Formula; Symmetry; System; Theory; Remark; Result
Al2As4Sr3; C2/c; Al monovacancy (V_Al); HSE06 hybrid DFT; further charges may be stable; "(3+/+) thermodynamic transition level above the valence band edge 0.12 eV; (3+/+) thermodynamic transition level below the conduction band edge 1.65 eV; (+/-) thermodynamic transition level above the valence band edge 0.56 eV; (+/-) thermodynamic transition level below the conduction band edge 1.22 eV; (-/3-) thermodynamic transition level above the valence band edge 0.75 eV; (-/3-) thermodynamic transition level below the conduction band edge 1.03 eV"
Ga2Te3; Cc; Si on Ga's site, site 4a at 0.03 0.25 0.5; r2SCAN+rVV10 with HSE06 band edges; further charges may be stable; "(+/-) thermodynamic transition level above the valence band edge 0.98 eV; (+/-) thermodynamic transition level below the conduction band edge 0.36 eV"
2H-MoTe2; -; Mo interstitial (Mo_i); HSE06 hybrid DFT; -; "(2+/+) thermodynamic transition level above the valence band edge 0.29 eV; (2+/+) thermodynamic transition level below the conduction band edge 0.92 eV; (+/0) thermodynamic transition level above the valence band edge 0.77 eV; (+/0) thermodynamic transition level below the conduction band edge 0.44 eV; (0/-) thermodynamic transition level above the valence band edge 0.87 eV; (0/-) thermodynamic transition level below the conduction band edge 0.34 eV"
Sr2CaTi3O9; Pm; Ti vacancy, site 2c at 0.5 0.25 0.01; HSE06 hybrid DFT; further charges may be stable; "(2+/0) thermodynamic transition level above the valence band edge 0.98 eV; (2+/0) thermodynamic transition level below the conduction band edge 2.73 eV; (0/4-) thermodynamic transition level above the valence band edge 1.45 eV; (0/4-) thermodynamic transition level below the conduction band edge 2.26 eV"
Bi25GaO39; P1; Bi interstitial (Bi_i); HSE06 hybrid DFT; -; "(3+/+) thermodynamic transition level above the valence band edge 2.58 eV; (3+/+) thermodynamic transition level below the conduction band edge 0.84 eV"
InAl2Sb3; Cc; Si on Al's site, site 4a at 0.0 0.42 1.0; HSE06 hybrid DFT; further charges may be stable; "(+/-) thermodynamic transition level above the valence band edge 1.48 eV; (+/-) thermodynamic transition level below the conduction band edge 0.13 eV"
cubic double perovskite Ba2O6ScTa; -; Sc on the Ta site (Sc_Ta); HSE06 hybrid DFT; further charges may be stable; "(0/2-) thermodynamic transition level above the valence band edge 0.73 eV; (0/2-) thermodynamic transition level below the conduction band edge 3.92 eV"
As2Ba3O8; R-3m; As interstitial (As_i); r2SCAN with HSE06 band edges; -; "(3+/+) thermodynamic transition level above the valence band edge 2.48 eV; (3+/+) thermodynamic transition level below the conduction band edge 3.81 eV; (+/-) thermodynamic transition level above the valence band edge 3.54 eV; (+/-) thermodynamic transition level below the conduction band edge 2.74 eV; (-/3-) thermodynamic transition level above the valence band edge 4.83 eV; (-/3-) thermodynamic transition level below the conduction band edge 1.45 eV"